r²SCAN gives an O vacancy holding one H in amorphous InGaZnO4 of low density (4.75 g/cm³) (charge +1, with H bonded to Zn at 1.78 Å, In at 1.97 Å, Zn at 1.97 Å, and 2.72 Å from the nearest O) (remark: a learned potential made the glass; this method's wavenumbers just missed their lab check) a highest harmonic wavenumber of H of 1266 cm-1 and a Bader charge of H of -0.47 e.